First-principles data

crystal & symmetry & case & method & remark & result & expt. \\
\hline
ordered BaSb$_{1.5}$As$_{0.5}$P & P1 & - & GGA-PBEsol & - & DOS near E$_F$ (about ±0.2 eV) 0.066 states/eV per atom & - \\
Ag3RhCo6 & P3m1 & - & HSEsol & - & DOS near E$_F$ (about ±0.2 eV) 0.324 states/eV per atom; spin polarisation of the electronic states near the Fermi level -23.32 %; largest atomic spin magnetic moment 2.231 μ_B & - \\
Sr$_2$RhCdN & P4/mmm & under uniaxial strain of -2% in the [001] direction & GGA-PBEsol & - & DOS near E$_F$ (about ±0.2 eV) 0.398 states/eV per atom; strain energy 7.269 meV atom⁻¹; uniaxial stress (tension positive) -5.149 GPa & - \\
Nb$_5$Mo$_3$ & P4/mmm & - & GGA-PBEsol & doubtful: the k-mesh, or the interpolation on it, may be too coarse & DOS near E$_F$ (about ±0.2 eV) 0.782 states/eV per atom & - \\
TaMoCo & P3m1 & - & rSCAN & - & DOS near E$_F$ (about ±0.2 eV) 0.856 states/eV per atom; average v$_F$ 3.520 10⁵ m/s; spin polarisation of the electronic states near the Fermi level -16.80 %; largest atomic spin magnetic moment 1.637 μ_B & - \\
Sr$_5$Ag & P4/mmm & -2% equibiaxial strain in (100) & r²SCAN & - & DOS near E$_F$ (about ±0.2 eV) 1.003 states/eV per atom; strain energy 4.294 meV atom⁻¹; average of the two in-plane principal stresses (tension taken as positive) -0.821 GPa & - \\
W$_5$Mo & C2/m & +1.2% equibiaxial strain in (100) & r²SCAN & - & DOS near E$_F$ (about ±0.2 eV) 0.427 states/eV per atom; strain energy 7.990 meV atom⁻¹; average of the two in-plane principal stresses (tension taken as positive) 6.907 GPa & - \\
PtAuO$_2$ & P2/m & under uniaxial strain of -1% in the [001] direction & TM & - & DOS near E$_F$ (about ±0.2 eV) 0.379 states/eV per atom & - \\
MnCo2Ge & Fm-3m & +3% biaxial strain in the (001) plane & HSE & - & DOS near E$_F$ (about ±0.2 eV) 0.451 states/eV per atom; spin polarisation of the electronic states near the Fermi level -34.08 %; largest atomic spin magnetic moment 3.784 μ_B & unstrained MnCo2Ge (L21, Fm-3m): ordered moment 3.6 μB (for Mn) \\
Co$_4$Pd$_3$Ni & Immm & - & GGA-PBEsol & - & DOS near E$_F$ (about ±0.2 eV) 1.050 states/eV per atom; spin polarisation of the electronic states near the Fermi level -75.52 %; largest atomic spin magnetic moment 1.859 μ_B & - \\
Li$_3$PdGa$_3$Sn$_2$ & P$\bar{6}$2m & - & AM05 & doubtful & DOS near E$_F$ (about ±0.2 eV) 0.329 states/eV per atom & - \\
Sr$_2$CoPd$_3$Ge$_4$ & P$\bar{4}$m2 & - & PBEsol+SOC & - & DOS near E$_F$ (about ±0.2 eV) 0.535 states/eV per atom; largest atomic spin magnetic moment 0.847 μ_B; maximum absolute local orbital moment 0.062 μ_B & - \\
SrAuBi & R3m & - & TM & - & DOS near E$_F$ (about ±0.2 eV) 0.195 states/eV per atom & - \\
VMo$_3$ & Fm$\bar{3}$m & at 2.5 gigapascals & GGA-PBEsol & - & DOS near E$_F$ (about ±0.2 eV) 0.529 states/eV per atom; average v$_F$ 6.475 10⁵ m/s & - \\
D022 niobium trialuminide & - & - & HSEsol & - & DOS near E$_F$ (about ±0.2 eV) 0.073 states/eV per atom & - \\
Ir$_3$Cu$_2$ & R$\bar{3}$m & - & GGA-PBEsol & - & DOS near E$_F$ (about ±0.2 eV) 0.918 states/eV per atom & - \\